Calculated properties

Sc5Sb3PSe (Cm); MS0 (remark: doubtful: it includes the strain energy of another functional's geometry); alloy formation enthalpy from the I4/m parent compounds Sc5Sb4Se and Sc5P4Se: 31.69 meV/atom